DFT results

a-Y0.7Mg0.3O1.35–4H-SiC interface | r2SCAN with hybrid band edges (remark: a learned potential made the glass) | band offset VBM(4H-SiC) − VBM(Y0.7Mg0.3O1.35): 2.59 eV
Ir3Ta/a-ZrO2 interface | r2SCAN with HSE06 band edges (remark: a learned potential made the glass; doubtful) | p-type Schottky barrier height: 3.40 eV
Tc3Rh/a-ZrO2 interface | r2SCAN with HSE06 band edges (remark: a learned potential made the glass; doubtful) | p-type Schottky barrier height: 3.62 eV
a-Mg0.6Nb0.4O1.16N0.29–GaN interface | r2SCAN with hybrid band edges (remark: a learned potential made the glass) | band offset VBM(GaN) − VBM(Mg0.6Nb0.4O1.16N0.29): 0.824 eV
Ru3Ir/a-HfO2 interface | r2SCAN with HSE06 band edges (remark: a learned potential made the glass; doubtful) | p-type Schottky barrier height: 3.41 eV
Sb3Zr/a-HfO2 interface | r2SCAN with HSE06 band edges (remark: a learned potential made the glass; doubtful) | p-type Schottky barrier height: 3.59 eV
TaZr/a-Al2O3 interface | r2SCAN with HSE06 band edges (remark: a learned potential made the glass; doubtful) | p-type Schottky barrier height: 4.67 eV
amorphous B0.8Ba0.2O1.4 on 4H-SiC | r2SCAN with hybrid band edges (remark: a learned potential made the glass) | band offset VBM(4H-SiC) − VBM(B0.8Ba0.2O1.4): 3.16 eV
Al3Sb/a-ZrO2 interface | r2SCAN with HSE06 band edges (remark: a learned potential made the glass; doubtful) | p-type Schottky barrier height: 4.26 eV
cubic YPd3(100) on tetragonal Pb2ZrTiO6(110) [perovskite (100)] | r2SCAN+rVV10 with HSE06 band edges (remark: this method failed a lab check: a barrier's change between two metals on one substrate) | p-type Schottky barrier height: 3.17 eV
a-Sc2O3–4H-SiC interface | r2SCAN with hybrid band edges (remark: a learned potential made the glass) | band offset VBM(4H-SiC) − VBM(Sc2O3): 2.29 eV
a-Ta0.7Sc0.3O1.6N0.4–4H-SiC interface | r2SCAN with hybrid band edges (remark: a learned potential made the glass) | band offset VBM(4H-SiC) − VBM(Ta0.7Sc0.3O1.6N0.4): 1.39 eV
IrTl/a-HfSiO4 interface | r2SCAN with HSE06 band edges (remark: a learned potential made the glass; doubtful) | p-type Schottky barrier height: 4.81 eV
Nb(100)/ML BiOCl | r2SCAN+rVV10 with HSE06 band edges (remark: the sheet didn't stay whole; this method failed a lab check: a barrier's change between two contacts, against spectra) | p-type Schottky barrier height: 4.09 eV
HfRh/a-ZrO2 interface | r2SCAN with HSE06 band edges (remark: a learned potential made the glass; doubtful) | p-type Schottky barrier height: 4.10 eV
MoNb on amorphous SiO2 | r2SCAN with HSE06 band edges (remark: a learned potential made the glass; doubtful) | p-type Schottky barrier height: 5.30 eV
OsSn/a-ZrO2 interface | r2SCAN with HSE06 band edges (remark: a learned potential made the glass; doubtful) | p-type Schottky barrier height: 3.49 eV
a-In0.8Ta0.2O1.7–GaN interface | r2SCAN with hybrid band edges (remark: a learned potential made the glass) | band offset VBM(GaN) − VBM(In0.8Ta0.2O1.7): 1.27 eV
Bi(0001)/ML PbI2 | r2SCAN+rVV10 with HSE06 band edges (remark: this method failed a lab check: a barrier's change between two contacts, against spectra) | p-type Schottky barrier height: 2.67 eV
a-Nb0.7Hf0.3O2.35–4H-SiC interface | r2SCAN with hybrid band edges (remark: a learned potential made the glass) | band offset VBM(4H-SiC) − VBM(Nb0.7Hf0.3O2.35): 2.33 eV
amorphous Nb0.8Zr0.2O2.4 on 4H-SiC | r2SCAN with hybrid band edges (remark: a learned potential made the glass) | band offset VBM(4H-SiC) − VBM(Nb0.8Zr0.2O2.4): 2.27 eV
a-Ca0.5Ta0.5O1.5N0.17–4H-SiC interface | r2SCAN with hybrid band edges (remark: a learned potential made the glass) | band offset VBM(4H-SiC) − VBM(Ca0.5Ta0.5O1.5N0.17): 2.21 eV
AgMg/a-HfO2 interface | r2SCAN with HSE06 band edges (remark: a learned potential made the glass; doubtful) | p-type Schottky barrier height: 4.45 eV
monolayer Bi2Te3 on Cd(10-10) | r2SCAN+rVV10 with HSE06 band edges (remark: this method failed a lab check: a barrier's change between two contacts, against spectra) | p-type Schottky barrier height: 1.37 eV
Lu3Hf/a-ZrO2 interface | r2SCAN with HSE06 band edges (remark: a learned potential made the glass; doubtful) | p-type Schottky barrier height: 4.33 eV
Zn3V/a-SiO2 interface | r2SCAN with HSE06 band edges (remark: a learned potential made the glass; doubtful) | p-type Schottky barrier height: 5.21 eV
Hf3Sb/a-ZrO2 interface | r2SCAN with HSE06 band edges (remark: a learned potential made the glass; doubtful) | p-type Schottky barrier height: 4.21 eV
a-P2O5–4H-SiC interface | r2SCAN with hybrid band edges (remark: a learned potential made the glass) | band offset VBM(4H-SiC) − VBM(P2O5): 0.454 eV
V3Ni/a-Al2O3 interface | r2SCAN with HSE06 band edges (remark: a learned potential made the glass; doubtful) | p-type Schottky barrier height: 4.32 eV
NbTi/a-SiO2 interface | r2SCAN with HSE06 band edges (remark: a learned potential made the glass; doubtful) | p-type Schottky barrier height: 5.30 eV
a-Mg2Nb2O7–4H-SiC interface | r2SCAN with hybrid band edges (remark: a learned potential made the glass) | band offset VBM(4H-SiC) − VBM(Mg2Nb2O7): 2.58 eV
a-Zr0.6La0.4O1.8–4H-SiC interface | r2SCAN with hybrid band edges (remark: a learned potential made the glass) | band offset VBM(4H-SiC) − VBM(Zr0.6La0.4O1.8): 2.17 eV